First-principles data

When a Ca dopant on an In site (Ca_In) in ZB InAs (optimal growth conditions for forming the defect) is calculated with r²SCAN+rVV10 with HSE06 band edges, the formation energy (charge 0, Fermi level at VBM) is 1.94 eV and the formation energy (charge -1, Fermi level at VBM) is 1.99 eV.
We ran hybrid DFT (HSE06) on a randomly substituted solid solution of Sr2V0.5Ti0.5O4 [No. 139] and found that its theoretical band gap is 2.6 eV.
When a random alloy of CuAl0.625In0.375S2 [I-42d] is calculated with DFT (r2SCAN), the mixing enthalpy is 9.2 meV/atom, the Ω (regular solution model) is 0.157 eV per shared site, the density ρ is 4.02 g/cm³ and the unit-cell volume increase over the Vegard value is 0.0 %.
When a neutral Mg vacancy defect (v_Mg) in tetragonal Mn2MgO4 (at the Mg-rich extreme) is calculated with r²SCAN+U, the change in total magnetic moment is 2 Bohr magnetons.
We ran r²SCAN+rVV10 with HSE06 band edges on Si on the Se site (Si_Se) in monoclinic SnSiSe3 [No. 14] (Wyckoff position 4e at (0.51, 0.72, 0.81)) (remark: further charges may be stable) and found that its no. of unpaired e⁻ (charge +1) is 1, its no. of unpaired e⁻ (charge 0) is 0.00, its no. of unpaired e⁻ (charge -1) is 1 and its no. of unpaired e⁻ (charge -2) is 0.00.
When an Y vacancy defect (v_Y) in monoclinic Y7LaO12 [No. 15] (Wyckoff position 4e at (0, 0.72, 0.25)) is calculated with r²SCAN with HSE06 band edges (remark: further charges may be stable), the (3−/2−) charge transition level above the VBM is 1.82 eV and the (3−/2−) charge transition level below the CBM is 3.75 eV.
When orthorhombic CsNaMoO4·2H2O(001) surface [No. 19] (top layer O, then O and H) is calculated with DFT (r2SCAN), the displacement of surface oxygen atoms away from the middle of the slab is -0.21 Å.
We ran hybrid DFT (HSE06) on monoclinic Sm2OS2(100) surface [No. 14] (top layer S, then Sm, from the bulk band edges) (remark: 4f levels left out) and found that its E_vac − E_VBM is 5.5 eV.
We ran DFT (r2SCAN) on a single aluminum impurity atom in hexagonal W2N [No. 194] (remark: it replaces W; with a chemical potential of 0.0 eV for the replaced atom) and found that its enthalpy of dissolution of the solute from its elemental form is -0.14 eV.
We ran hybrid DFT (HSE06) on monoclinic TiZrPb2O6(010) surface [No. 8] (top layer a half layer of O, then Pb2ZrTiO2, from the bulk band edges) and found that its E_vac − E_VBM is 6.8 eV.
When a P vacancy defect next to the H interstitial (v_P–H_i) in zinc-blende GaP is calculated with hybrid DFT (HSE06) (remark: v_P–H_i can rearrange into a lower defect; shallow levels aren't counted), the upper limit of the stable charge-state range is 2 e.
When monoclinic AuBiCl4 [No. 15] is calculated with r²SCAN+rVV10, the average volume per atom is 28 A^3/atom.
We ran DFT (r2SCAN) on a Si dopant on a La site next to a La vacancy defect (Si_La–v_La) in hexagonal La2O3 (remark: the host may rearrange around Si_La–v_La(+1); Si_La–v_La can rearrange into a lower defect; the host may rearrange around v_La(0)) and found that its binding energy of the complex for Si_La^{+} + v_La^{0} → (Si_La-v_La)^{+} (isolated defects minus complex) is 0.61 eV.
We ran DFT (r2SCAN) on monoclinic MoNaSbO5(120) surface [No. 14] (top layer O, then O, Mo, Na, O, O and SbO) and found that its E − E_VBM of occupied surface states is 0.37 eV, its onset of empty surface states below the bulk CB edge is 0.31 eV and its mean of the two principal surface stresses (tension positive) is 0.0 N/m.
When O on N's site next to a vacancy of N in β-Si3N4 [P63/m] is calculated with hybrid DFT (HSE06), the (0/2+) charge transition level above the VBM is 2.00 eV, the (0/2+) charge transition level below the CBM is 3.77 eV, the (−/0) charge transition level above the VBM is 4.15 eV and the (−/0) charge transition level below the CBM is 1.62 eV.
We ran r²SCAN+rVV10 with HSE06 band edges on a F dopant on a S site (F_S) in rhombohedral Ga2MgSe2S2 [No. 166] (optimal growth conditions for forming the defect) and found that its formation energy (charge +1, Fermi level at VBM) is -0.07 eV and its formation energy (charge -1, Fermi level at VBM) is 3.34 eV.